Ba2SiSe4 (P21/m), Sn substituting for Si, 1 in 4
functional: PET-MAD-S 1.6 (machine-learned potential)
substitution energy: 0.84 eV

Pb<sub>2</sub>CdSeTe<sub>2</sub> (P-3m1), antimony dopant on a tellurium site (SbTe), substituted fraction x = 1/8
functional: r2SCAN-L
remark: doubtful: it includes the strain energy of another functional's geometry
substitution energy: 1.53 eV